Computed values

compound  symmetry  system  lab value  functional  calculated bandgap [eV]
Co1 Ge2 Ni1 Si2  R3m, no. 160  ε_biax = +3% in the (0001) plane  -  rSCAN  0.0
As1 Cd1 Ga1 Se1  R3m, no. 160  lattice parameters set to CdGaSbSe values  -  M06-SX  0.3
Kr  Fm-3m, no. 225  -  Kr (solid, Fm-3m): band gap 11.6 eV (single crystal)  LDA (VWN)  6.8
MgHg3Se3Te  P3m1  -  -  DFT-r2SCAN  0.0